r2SCAN+rVV10 run on K2PtCl6-type rubidium hexachlorozirconate finished: bulk modulus K = 18 GPa
r2SCAN+rVV10 run on rhombohedral Ba₂IP in R3̄m finished: bulk modulus K = 30 GPa